According to PET-MAD-S 1.6 (machine-learned potential), tetragonal CuAuBa₂ (P4/mmm) has a softest optical mode frequency at q = 0 (negative if unstable) of 67.54 cm-1.